First-principles data

Calculations on the band of the symmetric Si-H stretch of SiH3 bonded to Si (one mode per cell) at the reacting site before the step SiH3* → SiH* + H2(g) (at two bonded surface atoms (Si-SiH3 and Si-H)) on otherwise H-passivated (110) surface of Si (cell area 1.3 nm²) with r2SCAN+rVV10 yield a mean length of the stretching bonds of 1.487 Å and a Cartesian force constant between the bond's two atoms (along the bond) of 16.4 eV/Å².